r²SCAN+rVV10 run on C17H15N7O [P-1] finished: mean Bader charge on carbon atoms = 0.36 e, mean Bader charge on hydrogen atoms = 0.15 e, mean Bader charge on oxygen atoms = -1.24 e, mean Bader charge on nitrogen atoms = -1.01 e
r²SCAN+rVV10 run on TlCuAmSe3 [Cmcm] finished: zz component of the Tl electric-field-gradient tensor in its principal axis system = 3.44 ×10²¹ V/m², thallium electric field gradient (EFG) asymmetry parameter = 0.47, zz component of the Cu electric-field-gradient tensor in its principal axis system = -0.41 ×10²¹ V/m², copper electric field gradient (EFG) asymmetry parameter = 0.25, absolute value of eQV_zz/h at the copper nucleus = 2.19 MHz, highest ν_NQR(Cu) = 1.11 MHz